When diffusion of interstitial Co in cubic Y2O3 (path: the lowest for long-range travel, charge +1) is calculated with DFT-PBEsol (remark: the supercell may bias an open shell's anisotropy; not checked against measurements), the rate of change of the diffusion barrier with equibiaxial tensile strain in the (001) plane, lowest value over orientations is -42 meV/%, the biaxial strain sensitivity of the activation energy for migration, (001) plane, tension positive, signed maximum over orientations is 14 meV/%, the minimum strain derivative of the migration barrier over orientations, uniaxial stress along [110] (tensile strain positive) is -56 meV/% and the maximum strain derivative of the migration barrier over orientations, uniaxial stress along [110] (tensile strain positive) is 55 meV/%. We ran DFT-HSE06 on Pd migration by the interstitial mechanism in Si2N2O (space group Cmc21) (path: the lowest for long-range travel along one line, charge +1) (remark: a rival form or path lies close; the supercell may bias an open shell's anisotropy; not checked against measurements) and found that its biaxial strain sensitivity of the activation energy for migration, (001) plane, tension positive is -72 meV/% and its slope of the hopping barrier versus tensile strain for uniaxial loading along [100] is 1 meV/%.